We ran LDA on B5P3As2 (R3m) ((0001)-plane biaxial strain: +1%) and found that its electron effective mass m* is 0.32 mₑ. When ordered BaZr0.5Ti0.5O3 (P4/mmm) (under uniaxial strain of -2% in the [001] direction) is calculated with r²SCAN, the electron effective mass m* is 0.67 mₑ. When ordered Sc0.5In0.5N (P4/mmm) (under uniaxial strain of -0.5% in the [110] direction) is calculated with GGA-PBEsol, the electron effective mass m* is 0.11 mₑ. We ran PBE+D3 on ordered InP0.875As0.125 (Cm) (remark: doubtful) and found that its electron effective mass m* is 0.21 mₑ. When ordered LiTa0.5Nb0.5O3 (R-3) (under uniaxial strain of -0.5% in the [11-20] direction) is calculated with revPBE (remark: doubtful: the result may have an error that comes from the set-up or the analysis), the electron effective mass m* is 0.61 mₑ. When LaPbAlZrO6 (F-43m) is calculated with LDA, the electron effective mass m* is 0.68 mₑ. We ran rSCAN on BaSr2Ti2SnO9 (P3m1) ((11-20)-plane biaxial strain: +2%) and found that its electron effective mass m* is 1.47 mₑ. When ordered Hf0.5Ti0.5O2 (Pc) (under uniaxial strain of -1% in the [100] direction) is calculated with GGA-PBE (remark: doubtful: the differences between the cells may be largely numerical noise or rounding), the electron effective mass m* is 2.04 mₑ. When YScGaN3 (P3m1) is calculated with GGA-PBEsol, the electron effective mass m* is 0.35 mₑ. When ordered In0.5Ga0.5Se (I222) (under biaxial strain of +2% in the (001) plane, other dimensions fixed) is calculated with GGA-PBE (remark: doubtful: the gap is so narrow that the bands may be inverted), the electron effective mass m* is 0.43 mₑ. When La2CrO6 (I-42m) is calculated with WC, the electron effective mass m* is 1.38 mₑ. When ordered In0.5Ga0.5S (R3m) ((0001)-plane biaxial strain: +2%) is calculated with r2SCAN+D4, the electron effective mass m* is 0.17 mₑ.